BaZnSe2 (P42/m) / DSH / calculated band-gap energy 3.59 eV
PtCu4 (I4/mmm) / r²SCAN / E_form -0.07 eV atom⁻¹
LaRhSb2 (101) surface (P4/nmm), 12.0 Å thick film / rev-vdW-DF2 (remark: doubtful: it includes the strain energy of another functional's geometry) / γ_surf 0.84 J m-2
rhombohedral BiI3 (R-3) / r²SCAN+D3(BJ) / E_form -0.80 eV atom⁻¹ [expt.: formation enthalpy = -151 kJ/mol (298 K)]
CoNi3Cu2 (100) surface (Pmn2_1), 6.2 Å thick film / PBEsol / γ_surf 2.45 J m-2
CrCuAl (P4/nmm) / r²SCAN / N(E) within ~0.4 eV of EF 0.412 states/eV per atom
Hf5Si3 (P6_3/mcm), Ca-on-Hf substitution (Ca_{Hf}) (15-fold site), 1 out of 20 / PET-OMat-S (machine-learned potential) / substitutional energy 1.44 eV
RhCu2 (P-3m1), Ag-on-Rh substitution (Ag_{Rh}), 1 out of 9 / r²SCAN / substitutional energy 0.54 eV
CaTiSb2 (R-3m), Zr-on-Ti substitution (Zr_{Ti}), 1 out of 7 / r²SCAN+SOC (remark: doubtful: it includes the strain energy of another functional's geometry) / substitutional energy -0.68 eV
Cu3Au5In (Imm2) / HSE06 / calculated band-gap energy 0.00 eV
CaY2Cu6 (P6/mmm), neutral Cu self-interstitial (Cu_{i}), 27-atom supercell / r²SCAN / maximum change in position of a host atom 0.897 Å
Ta2WTiC4 (I-4m2), (100) surface, 11.0 Å film / r²SCAN+SOC / workfunction 3.68 eV
Zr3PdZn8 (Cm), neutral vacant Zn site (Va_{Zn}) (site 1 of 4), 36-atom supercell, elemental reference states / HSE06 (remark: doubtful: it includes the strain energy of another functional's geometry) / defect formation energy 0.85 eV
Cu4As (101) surface (I4/m), 9.3 Å thick film / rev-vdW-DF2 / N(E) within ~0.2 eV of EF 0.268 states/eV per atom
Ag2TeS (100) surface (Cmc2_1), 6.7 Å thick film / HSE12s (remark: doubtful: this k-mesh is coarse for a metal) / ionization potential (IP) 5.28 eV
Cr2TiO4 (Fddd), neutral vacant Cr site (Va_{Cr}), 28-atom supercell / HSE06 / average nearest-neighbor outward relaxation at the defect site 0.164 Å / maximum change in position of a host atom 0.621 Å